G0W0@ωB97X-D3(BJ)//ωB97X-D3(BJ) run on gaseous Zr(OH)3, name: trihydroxozirconium (remark: not checked against measurements) finished: electron binding energy of occupied level 7, numbered downward from the highest with degenerate levels taken together = 36.1 eV, electron binding energy of occupied level 8, numbered downward from the highest with degenerate levels taken together = 37.2 eV
transition-state theory on r2SCAN+rVV10 run on glassy GeS2, reaction Ge-S + NH3 → Ge-NH2 + H-S of one molecule with one Ge-S bond, at one 2.42 Å bond picked for a low product, with the attacked Ge bonded to 2 S, and the leaving S to 2 Ge at an angle of 89° to the bond (remark: not checked against measurements; a learned potential made the glass; the highest of 2 saddles; includes a lasting rearrangement of the glass; no tunnelling or back reaction) finished: decadic logarithm of the rate in s⁻¹, normalised per bond, with the dissolved molecules in equilibrium with 1 bar of gas at 400 °C = 3.6, decadic logarithm of the rate in s⁻¹, normalised per bond, with the dissolved molecules in equilibrium with 1 bar of gas at 900 °C = 4.9
r2SCAN+rVV10 run on am-Al2O3 with a surface OH concentration of 7.2 per nm², Ru atom (in a molecule with no bond to the surface; bonded to 10 C) of intact adsorbed (2,4-dimethylpentadienyl)(ethylcyclopentadienyl)ruthenium, coverage 0.90 per nm² (remark: one small patch, and a learned potential made the glass; the surface is metastable, as it has a lower form) finished: shortest Ru-C bond distance = 2.15 Å, maximum bond distance r_max(Ru–C) = 2.22 Å, z − z(top heavy atom of the adsorbate-free surface) = 1.9 Å
hybrid DFT (HSE06) run on alpha-quartz GeO2 in P3121, Al on Ge's site next to Hf on Ge's site, charge 0, spin 1/2, about C1 symmetry, nucleus: Ge with 4 O at 1.73 to 1.75 Å, 3.62 Å from the atom with the most spin (remark: HSE06, which gave the structure, may spread the hole too far; the isotropic part lacks core polarization) finished: ⁷³Ge A-tensor principal component with the smallest absolute value = 7.01 MHz, intermediate-magnitude principal value of the ⁷³Ge hyperfine tensor = 7.28 MHz, ⁷³Ge A-tensor eigenvalue of largest magnitude = 7.41 MHz
harmonic transition-state theory on r2SCAN+rVV10//rev-vdW-DF2 run on SiH3N(C(CH3)(NCH(CH3)2))(CH(CH3)2)* → SiH2N(C(CH3)(NCH(CH3)2))(CH(CH3)2)* + H* on the Co/Si-terminated CoSi2(110) surface (remark: the same calculation in rev-vdW-DF2 missed its lab check on barriers; a lower, chelated state may have been missed; it probably has a faster way to split) finished: lg(k_fwd/s⁻¹) at 200 °C = 8.1, lg(k_fwd/s⁻¹) at 300 °C = 9.3, lg(k_fwd/s⁻¹) at 400 °C = 10.1
r2SCAN on r2SCAN+rVV10 geometries run on hydrogenated a-SiCN containing 21 atom % H (Si46N32C26H28 supercell), reaction Si-H + HBr → Si-Br + H2 of one molecule with one Si-H bond, at one 1.5 Å bond picked as typical, with the attacked Si bonded to H at 1.50, C at 1.78, C at 1.82 and C at 1.97 Å, and the leaving H to 1 Si (remark: not checked against measurements; the glass is a bond-switching model; this glass's gap and easiest reactions may be those of defects) finished: pre-reaction complex (PRC) formation energy from the free gas molecule and the empty glass host = -0.16 eV
RPBE on r2SCAN+rVV10 geometries run on short-circuited RuO2(100)/Pca2_1-Hf0.5Zr0.5O2(001)/RuO2(100) heterostructure with each electrode terminated by its O plane, 8 cation planes thick, ordered alloy, rutile RuO2 strained to fit the film, abrupt single-domain model, polarization counted from cubic fluorite, with 1/2 O removed and 1/2 N added for each outermost cation at its top interface, at the top electrode (remark: the same calculation in r2SCAN+rVV10 missed its lab check; an electrode reconstructed; sensitive to spin; includes any change in the interface's bonding) finished: change in electron Schottky barrier height on polarization reversal (P away from minus toward the electrode) = 0.88 eV
r2SCAN+rVV10 run on clean Si(001)-2×1, band of the rock of SiH3 bonded to Ge (2 modes per cell) at the reacting site after the step SiH4(g) → SiH3* + H* (at neighbouring atoms of two dimers in one row (bare Si and bare Ge)), 2.4 nm² cell (remark: not checked against measurements; the product may have lower forms) finished: surface-normal component of the infrared intensity per cell = 0.7 km/mol